Simulation summary

r²SCAN run on TaTiB3 (Cmcm, no. 63) finished: mean net atomic charge of Ti from Bader analysis = 1.54 e, mean net atomic charge of Ta from Bader analysis = 1.12 e, mean net atomic charge of B from Bader analysis = -0.89 e